r2SCAN+rVV10 with HSE06 band edges gives 6H SiC(0001)B on P-3m1 ZrS2(0001) a valence offset (film less substrate) of 0.253 eV and a conduction offset (film less substrate) of 1.50 eV. r²SCAN gives tetragonal ZrCuGeSi (space group P4/nmm) a computed band gap of 0.00 eV. r2SCAN+rVV10 predicts that the SrHBr (001)/WS$_{2}$ (0001) interface has a work of separation of 0.216 J/m², a shortest distance across of 3.42 Å and an interface dipole of 0.0515 eV. r2SCAN+rVV10 gives the Co$_{2}$FeGa (110)/ZrRh$_{3}$ (110) interface a work of separation of 4.29 J/m², a shortest distance across of 2.48 Å and a contact potential of 0.266 eV. r²SCAN predicts that the CdTe (110)–HfB$_{2}$ interface has an interface energy of 1.86 J/m². r2SCAN+rVV10 predicts that the Cu$_{2}$GeS$_{3}$ (010)/KErS$_{2}$ (10-11) interface has a work of separation of 0.467 J/m², a shortest distance across of 2.27 Å and an interface dipole of 1.98 eV. r2SCAN+rVV10 gives the Mo$_{3}$Al$_{2}$C (110)/AlInP$_{2}$ (100) [zincblende (110)] interface (remark: this method failed a lab check: work of separation) a work of separation of 2.15 J/m². r2SCAN+rVV10 with HSE06 band edges predicts that rutile-type GeO$_{2}$ (101) covered by Rh (111) has an electron barrier of 1.09 eV. r2SCAN+rVV10 predicts that P4/mmm TiAl(101) on P42/mnm MoO2(101) has a work of separation of 3.67 J/m² and a shortest distance across of 1.95 Å. r2SCAN+rVV10 gives the trigonal Si$_{3}$N$_{4}$ (10-10)/LaGaO$_{3}$ (100) interface a work of separation of 3.57 J/m², a shortest distance across of 1.65 Å and an interface dipole of 3.20 eV. r2SCAN+rVV10 predicts that I4/mcm Cr5B3(101) on P-6m2 WC(10-10) has a work of separation of 5.77 J/m², a shortest distance across of 1.55 Å and a contact potential of -0.662 eV. r2SCAN+rVV10 gives arsenene monolayer supported on VN (100) a unrelaxed work of separation of 0.605 J/m², a spacing of 2.87 Å, a work function of the contact of 3.77 eV and a change of vacuum level on adding the sheet of 0.223 eV. r2SCAN+rVV10 gives the Cu$_{3}$Al (001)/WSe$_{2}$ (0001) interface a shortest distance across of 2.54 Å and an interface dipole of 0.458 eV. r2SCAN+rVV10 with HSE06 band edges gives an YMg (111) contact to CaIn$_{2}$P$_{2}$ (0001) (remark: this method failed a lab check: a barrier's change between two metals on one substrate) an electron barrier of 0.968 eV and a hole barrier of 0.174 eV. r²SCAN gives the Ge (110)–Gd$_{3}$Si$_{5}$ interface an interface energy of 0.146 J/m². HSE06 + spin-orbit coupling predicts that the Zn$_{0.8125}$Cd$_{0.125}$Mg$_{0.0625}$S$_{0.3125}$Te$_{0.6875}$–Al$_{0.4375}$Ga$_{0.5625}$As$_{0.3125}$Sb$_{0.6875}$ heterointerface, coherently strained to (110)-oriented Hg$_{0.25}$Mg$_{0.75}$Se has a hole barrier from the first layer into the second of -0.727 eV, a computed first layer's gap of 1.59 eV and a computed second layer's gap of 1.16 eV. r2SCAN+rVV10 gives P63/mmc Mg(10-10) on I4/mmm Ca4P2O(001) (remark: this method failed a lab check: work of separation) a work of separation of 0.780 J/m². r2SCAN+rVV10 with HSE06 band edges gives AlN (10-10) covered by Ba$_{2}$ZrS$_{4}$ (001) a valence offset (film less substrate) of 0.209 eV and a conduction offset (film less substrate) of -4.07 eV. r2SCAN+rVV10 gives the AlP (110)/La$_{2}$Si$_{2}$O$_{7}$ (011) interface a work of separation of 1.19 J/m², a shortest distance across of 1.82 Å and an interface dipole of 3.37 eV. r2SCAN+rVV10 gives the Ga (111)/Ag$_{2}$BaGeS$_{4}$ (110) interface (remark: this method failed a lab check: work of separation) a work of separation of 1.07 J/m². r²SCAN predicts that Nb3Te2 (space group I4/mmm) has a shear modulus of 25 GPa and a Young's modulus of 65 GPa. r2SCAN+rVV10 with HSE06 band edges predicts that an Ir$_{3}$Si$_{4}$ (100) contact to tetragonal ZrO$_{2}$ (001) (remark: this method failed a lab check: a barrier's change between two metals on one substrate) has an electron barrier of 0.540 eV and a hole barrier of 5.15 eV. r²SCAN gives the (11-22) surface of hexagonal Sc$_{5}$Ge$_{3}$ (space group P6$_{3}$/mcm) a work function of 3.52 eV. r2SCAN+rVV10 predicts that the TiSi$_{2}$ (010) (Cmcm)/Ge$_{4}$As$_{2}$Te$_{7}$ (0001) interface, fit 2 (remark: this method failed a lab check: work of separation) has a work of separation of 1.27 J/m².